According to PBEsol+SOC, PtIr2Cu3 in No. 187 has a calculated bandgap of 0.00 eV.

At the PBEsol+D3(BJ) level, CdTe shows a calculated bandgap of 0.56 eV. In the lab, it shows a band gap of 1.44 eV (298 K).

At the TPSSh level, BaMgLa2O5 in No. 71 shows a calculated bandgap of 3.55 eV.

According to WC, Na2CdOTe in P4/mmm has a calculated bandgap of 0.00 eV.

According to rSCAN, FrBe2BO3F2 in No. 155 (-2% biaxial strain parallel to (0001)) has a calculated bandgap of 5.99 eV.

According to HISS, In6PSb5 in No. 25 has a calculated bandgap of 0.48 eV.

According to HSE06+D3(BJ), HfZrS4 in No. 12 (under uniaxial strain of -3% in the [010] direction) has a calculated bandgap of 1.40 eV.

At the r2SCAN0 level, CdI2-type SiS2 (uniaxially strained by +1% along [11-20], zero transverse strain) shows a calculated bandgap of 3.12 eV.

According to HSE, Ga2Te3 in No. 44 has a calculated bandgap of 0.97 eV. Experimentally, Ga2Te3 (sphalerite, F-43m) has a band gap of 1.35 eV (298 K).

At the GGA-PBEsol level, Cs2InBr5 in No. 123 shows a calculated bandgap of 1.77 eV.

According to HISS, L10 MnNi has a calculated bandgap of 0.00 eV. When MnNi (L1_0, P4/mmm) is measured, the band gap is 0 eV (a metal, no gap).

At the HSE level, MgSnF6 in No. 225 shows a calculated bandgap of 7.56 eV.

According to HSE, In2AlAsSb2 in No. 119 (+4.5% biaxial strain parallel to (001)) has a calculated bandgap of 0.25 eV.

According to HISS, MnWO4 in No. 2 (at the lattice parameters of CuWO4) has a calculated bandgap of 3.53 eV.

According to TASK, MgBeSn2P2As2 in No. 1 has a calculated bandgap of 1.52 eV.

According to HISS, Ca2Co3Au in No. 166 (+2% biaxial strain parallel to (10-10)) has a calculated bandgap of 0.00 eV.